Calculated properties

| compound | symmetry | method | formation enthalpy [eV atom⁻¹] | expt. |
|---|---|---|---|---|
| Ag₂PbSiS₄ | #40 | DFT (r2SCAN) | -0.54 | - |
| LiGeS | #164 | hybrid DFT (HSE06) | -0.82 | - |
| AgMgInBr₆ | #146 | optB86b-vdW | -0.95 | - |
| InTiTaO₆ | #7 | hybrid DFT (HSE06) | -2.65 | - |
| Cs₃AuTe₂ | #72 | r2SCAN+rVV10 | -0.93 | - |
| YSeS | #71 | r2SCAN+rVV10 | -1.96 | - |
| TiO(SO₄) | #62 | DFT (r2SCAN) | -2.21 | TiO(SO4) (phase not stated): formation enthalpy = -1637 kJ/mol (298 K) |
| Li3Pd2Bi2 | R3m | DFT (PBEsol) | -0.49 | - |
| RbBr3 | P21 | DFT (r2SCAN) | -1.05 | RbBr3 (Pnma): formation enthalpy = -100 kcal/mol (298 K) |
| BaTiO₂F₂ | #9 | DFT (r2SCAN) | -3.72 | - |
| layered LiFeO₂ | - | r2SCAN+U | -1.92 | LiFeO2 (cubic, Fm-3m): formation enthalpy = -769 kJ/mol (298 K) |
| KI | Fm-3m | r2SCAN+rVV10 | -1.69 | formation enthalpy = -327.9 kJ/mol (298 K) |